Calculated properties

Within TASK, MgAg2SiS4 (Pc) is found to have a calculated min. direct gap minus Eg (TASK mGGA) of 0.11 eV.
Y4Zr3O12 (P-1) was studied in TASK, where its calculated min. direct gap minus Eg (TASK mGGA) equals 0.15 eV.